First-principles data

DFT (r2SCAN) predicts that Ba2Nd2Cu2Ti2O11 [P4/mmm] has a conduction-band effective mass parallel to the ab plane of 0.68 m₀ and an effective electron mass in the c direction of 46 m₀.
r²SCAN+rVV10 gives C₁₃H₁₃OP [Pc] a b-axis electron effective mass of 2.4 m₀ and an effective electron mass in the c direction of 3.1 m₀.
r²SCAN+rVV10 gives CdBr [C2/m] an electron effective mass at 11° from the a axis of 0.42 m₀, a b-axis electron effective mass of 0.53 m₀ and an effective mass of electrons at an angle of 11° to the normal of the ab plane of 0.83 m₀.
DFT (r2SCAN) gives Lu₅Os₂O₁₂ [C2/m] an electron effective mass at 2° from the a axis of 4.4 m₀, a b-axis electron effective mass of 17 m₀ and an effective mass of electrons at an angle of 2° to the normal of the ab plane of 24 m₀.
DFT (r2SCAN) predicts that BiMg2VO6 [Cmcm] has an effective electron mass in the c direction of 0.92 m₀, an electron effective mass along a of 1.7 m₀ and a b-axis electron effective mass of 24 m₀.
DFT (r2SCAN) predicts that PdCrGeO₆ [P4₂nm] has a conduction-band effective mass parallel to the ab plane of 8.9 m₀.
r²SCAN+rVV10 gives Cs₄RbNaSb₂ [P6̄m2] a conduction-band effective mass parallel to the ab plane of 0.19 m₀ and an effective electron mass in the c direction of 0.23 m₀.
DFT (r2SCAN) predicts that Ca₄ZrTi₃Si₄O₂₀ [P1̄] has an electron effective mass m_e* (14° off the b-axis) of 3.8 m₀, a m_e* at 19° from the (100) plane normal of 5.2 m₀ and an electron effective mass at 17° from the c axis of 12 m₀.
r²SCAN+rVV10 gives Ca₃Sb₂Te₂S₄ [R3̄m] a conduction-band effective mass parallel to the ab plane of 0.20 m₀ and an effective electron mass in the c direction of 4.5 m₀.
DFT (r2SCAN) predicts that Li₄Cu₃CrO₈ [R3̄m] has a conduction-band effective mass parallel to the ab plane of 1.1 m₀ and an effective electron mass in the c direction of 16 m₀.
r²SCAN+rVV10 predicts that CsSmSe₄ [P4/nbm] has a conduction-band effective mass parallel to the ab plane of 0.35 m₀ and an effective electron mass in the c direction of 2.4 m₀.
DFT (r2SCAN) gives Sr₂SnO₂Se₂ [C2/m] a b-axis electron effective mass of 0.64 m₀, an electron effective mass at 15° from the c axis of 1.4 m₀ and a m_e* at 15° from the (100) plane normal of 2.7 m₀.
r²SCAN+U+rVV10 predicts that TlCd₂MnBr₈ [P1̄] has an effective mass m_n* for electrons 18° away from [11̄1] of 1.4 m₀, an effective mass m_n* for electrons 11° away from [110] of 6.0 m₀ and an effective mass m_n* for electrons 14° away from [11̄1̄] of 24 m₀.
r²SCAN+rVV10 gives Na₂AgCeCl₈ [P1̄] an electron effective mass m* along a direction tilted 11° from the reciprocal axis b* of 24 m₀.
r²SCAN+rVV10 gives Na₂SnGeBr₆ [R3] a conduction-band effective mass parallel to the ab plane of 0.98 m₀ and an effective electron mass in the c direction of 0.75 m₀.
DFT (r2SCAN) gives Fr₃BiF₇ [Cm] an electron effective mass at 12° from the a axis of 1.2 m₀, an effective mass of electrons at an angle of 12° to the normal of the ab plane of 1.4 m₀ and a b-axis electron effective mass of 1.6 m₀.
DFT (r2SCAN) predicts that Na₄ScPu₃S₈ [R3̄m] has a conduction-band effective mass parallel to the ab plane of 5.2 m₀.
DFT (r2SCAN) predicts that Na₄Y₃ScS₈ [R3̄m] has a conduction-band effective mass parallel to the ab plane of 0.69 m₀ and an effective electron mass in the c direction of 1.2 m₀.
DFT (r2SCAN) gives Cu₂In₂TeS₃ [C2] a b-axis electron effective mass of 0.088 m₀, an electron effective mass at 30° from the a axis of 0.091 m₀ and an effective mass of electrons at an angle of 30° to the normal of the ab plane of 0.094 m₀.
DFT (r2SCAN) gives HgInF₆ [P1̄] an electron effective mass m_e* (13° off the b-axis) of 12 m₀ and an effective mass of electrons at an angle of 20° to the normal of the ab plane of 22 m₀.
DFT (r2SCAN) gives Na3MnRh2S6 [C2/m] a b-axis electron effective mass of 3.0 m₀ and an electron effective mass along a of 9.1 m₀.
r²SCAN+rVV10 gives In₃SbTe₆ [P2₁/m] an electron effective mass at 10° from the a axis of 0.18 m₀, a b-axis electron effective mass of 0.22 m₀ and an effective mass of electrons at an angle of 10° to the normal of the ab plane of 0.42 m₀.
r²SCAN+rVV10 predicts that Rb₃Na₂TlBi₂ [P3m1] has a conduction-band effective mass parallel to the ab plane of 0.61 m₀ and an effective electron mass in the c direction of 0.51 m₀.
r²SCAN+rVV10 predicts that Cs₃GaSe₃ [P2₁/c] has an electron effective mass at 10° from the c axis of 0.32 m₀, a m_e* at 10° from the (100) plane normal of 0.33 m₀ and a b-axis electron effective mass of 0.35 m₀.